Computed values

[HSE06] LiAgSc₂Se₂S₂ (space group R3̄m, No. 166): theoretical Eg^dir = 3.00 eV, theoretical energy gap including spin-orbit interaction = 2.10 eV, mass per unit volume = 4.44 g/cm3, formation energy with respect to competing phases = 45 meV atom⁻¹
[HSE06] AlV₂O₆F·2H₂O (space group C2/m, No. 12): theoretical Eg^dir = 4.45 eV